First-principles data

| compound | space group | system | functional | remark | result |
|---|---|---|---|---|---|
| TaCo2Al | Fm-3m | La substituting for Ta, 1 in 8 | rev-vdW-DF2 | - | density of states within about 0.4 eV of the Fermi energy 0.643 states/eV per atom; spin polarisation near the Fermi level 5.93 %; cell spin magnetic moment 12.55 Bohr magnetons; maximum atom-resolved spin moment 0.904 Bohr magnetons |
| Mn4PdNi5 | Pmmm | - | SevenNet-l3i5 (machine-learned potential) | doubtful: it relaxed to a cell whose proportions differ from the given one's by over 8% | E_f -0.1 eV/atom |
| ordered ZnSe₀.₄Te₀.₆(1 0 0) slab | Imm2 | t_film = 8.3 Å | rMS-RPBEl | - | E_vac − E_VBM 5.4 eV |
| ScFe₄Si₂ | P4₂/mnm | neutral Fe vacancy (V_Fe), 28 atoms per supercell | PBEsol | - | density of states within about 0.4 eV of the Fermi energy 0.869 states/eV per atom; spin polarisation near the Fermi level -3.52 %; cell spin magnetic moment 12.82 Bohr magnetons; maximum atom-resolved spin moment 1.548 Bohr magnetons |